Computed values

Task: estimate the PBEsol result for the band of the Sn-O stretch of OH bonded to Sn (the lower in wavenumber of 2 such; one mode per cell) at the reacting site before the step Sn-O-H* + HfCl4 → Sn-O-HfCl3* + HCl (earlier: SnCl4 binds at O-H and loses Cl as HCl, then H2O replaces the grafted group's Cl with OH, releasing HCl (three times)) on α-cristobalite SiO2(101) with 4.9 single silanols per nm² (1.6 nm² cell) (remark: not checked against measurements; rough, from few k-points).
Answer: in-plane infrared intensity Ix + Iy per cell 12 km/mol